{"compound": "MoCu₂O₄", "space_group": "P1̄, triclinic", "method": "DFT-r2SCAN", "crystal density [g cm⁻³]": 4.83, "formation energy with respect to competing phases [meV per atom]": 87, "atomisation energy per atom [eV per atom]": 4.87}
{"compound": "Ca3MgGe2O8", "space_group": "P21/c", "method": "DFT-r2SCAN", "compression modulus [GPa]": 97}